{"formula": "YRh3Sn2", "sg": "P6mm, hexagonal", "case": "neutral Rh-on-Sn antisite defect (Rh(Sn)), pure-element reservoirs, 36-atom supercell", "xc": "hybrid DFT (HSE06)", "remark": "doubtful: it includes the strain energy of another functional's geometry", "defect formation enthalpy ΔHf [eV]": 2.6}
{"formula": "MoRu2Si", "sg": "P4/mmm, tetragonal", "case": "neutral Mo vacancy (V(Mo)), pure-element reservoirs, 32-atom supercell", "xc": "hybrid DFT (HSE06)", "remark": "doubtful: it includes the strain energy of another functional's geometry", "defect formation enthalpy ΔHf [eV]": 3.2}
{"formula": "MgCdSn2F12", "sg": "I4/mmm, tetragonal", "xc": "DFT-LDA", "remark": "doubtful: it includes the strain energy of another functional's geometry", "E_form [eV atom⁻¹]": -2.5}
{"formula": "MnAl", "sg": "Pmma", "case": "(100) surface, 8.5 Å film", "xc": "DFT (PBEsol)", "DOS within ~0.2 eV of EF [states/eV per atom]": 0.788, "spin polarization ratio near the Fermi energy [%]": -38.96, "maximum local spin moment [μ_B]": 2.716}
{"formula": "Hf2Te", "sg": "C2/m, monoclinic", "case": "(100) facet, 7.5 Å thick film", "xc": "hybrid DFT (HSE06)", "theoretical electronic band gap [eV]": 0.0}
{"formula": "B2 PdIn", "case": "As atom occupying an In lattice site (As(In)), 1-in-16 replacement", "xc": "r²SCAN+SOC", "remark": "doubtful", "energy of substitution [eV]": 1.0}
{"formula": "NbRh5In4", "sg": "P4/mmm", "case": "(101) surface, 11.9 Å film", "xc": "DFT (PBEsol)", "DOS within ~0.2 eV of EF [states/eV per atom]": 0.605}
{"formula": "BaAu2In", "sg": "R-3m, rhombohedral", "xc": "r²SCAN+SOC", "DOS within ~0.4 eV of EF [states/eV per atom]": 0.503}
{"formula": "VMoFe2", "sg": "P4/mmm, tetragonal", "case": "(110) facet, 5.8 Å thick film", "xc": "PBEsol+DMFT", "maximum long-time d-shell magnetic moment in the paramagnetic phase [μ_B]": 0.576, "highest instantaneous on-site magnetic moment of the d electrons [μ_B]": 1.968, "ratio of the quasiparticle effective mass to the band mass": 1.587}
{"formula": "BaAl2O4", "sg": "Ama2, orthorhombic", "xc": "DFT (r2SCAN)", "B0 [GPa]": 92}
{"formula": "Bi2Si3O9", "sg": "P63/m, hexagonal", "xc": "DSH", "theoretical widest DOS gap near the Fermi level EF [eV]": 6.621, "theoretical highest occupied to lowest unoccupied eigenvalue gap [eV]": 6.621}
{"formula": "Pt5Se9Te", "sg": "P1, triclinic", "case": "neutral Pt-on-Se antisite defect (Pt(Se)) (site 7 of 9), 30 atoms/cell", "xc": "r²SCAN+rVV10", "DOS within ~0.4 eV of EF [states/eV per atom]": 0.193}
{"formula": "HfTaNb", "sg": "P3m1, trigonal", "case": "(11-20) facet, 7.0 Å thick film", "xc": "DFT (r2SCAN)", "surface energy σ [J/m²]": 2.2}
{"formula": "SrCa3Cu4", "sg": "P3m1, trigonal", "case": "Ni atom occupying a Cu lattice site (Ni(Cu)) (site 2 of 4), 1-in-16 replacement", "xc": "DFT (PBEsol)", "DOS within ~0.4 eV of EF [states/eV per atom]": 0.620}
{"formula": "Mn6Ge2P", "sg": "P-62m, hexagonal", "case": "(10-10) facet, 21.9 Å thick film", "xc": "HSEsol", "electron work function [eV]": 4.3}
{"formula": "SrBi2Al2O7", "sg": "R32, rhombohedral", "case": "Si atom occupying a Bi lattice site (Si(Bi)), 1-in-8 replacement", "xc": "DFT-LDA", "theoretical highest occupied to lowest unoccupied eigenvalue gap [eV]": 0.832}
{"formula": "IrNi", "sg": "I41/amd, tetragonal", "case": "(001) facet, 11.2 Å thick film", "xc": "r²SCAN+rVV10", "electron work function [eV]": 5.5}
{"formula": "Ca8N4Se", "sg": "I-4m2, tetragonal", "xc": "DD-r²SCANH", "theoretical widest DOS gap near the Fermi level EF [eV]": 1.552, "theoretical highest occupied to lowest unoccupied eigenvalue gap [eV]": 1.552}
{"formula": "ScGeTe3", "case": "I substituting for Te (next to 3 Ge and 3 Sc) in a sheet, 1 in 12", "xc": "r²SCAN+SOC", "electron work function [eV]": 5.5}
{"formula": "Sr2FeO3Br", "sg": "P4/nmm, tetragonal", "case": "sheet, 2 layers thick", "xc": "BEEF-vdW", "magnetic moment [Bohr magnetons per atom]": 0.6}
{"formula": "Li5PS4Cl2", "sg": "Amm2, orthorhombic", "xc": "DFT (PBEsol)", "a-axis lattice constant [Å]": 7.166, "unit cell dimension b [Å]": 10.30, "lattice parameter c [Å]": 5.945}
{"formula": "MgZrN2", "sg": "Pnma, orthorhombic", "case": "(001) facet, 11.1 Å thick film", "xc": "hybrid DFT (HSE06)", "E_vac − E_CBM [eV]": 1.6}
{"formula": "Pb2CdSnSe4", "sg": "R3m, rhombohedral", "case": "(11-20) facet, 6.3 Å thick film", "xc": "DFT (r2SCAN)", "VBM depth below vacuum [eV]": 4.7}
{"formula": "BaSrTiSe4", "sg": "P21/m, monoclinic", "case": "Nb atom occupying a Ti lattice site (Nb(Ti)), 1-in-4 replacement", "xc": "PBEsol+DMFT", "maximum long-time d-shell magnetic moment in the paramagnetic phase [μ_B]": 0.879, "highest instantaneous on-site magnetic moment of the d electrons [μ_B]": 1.762}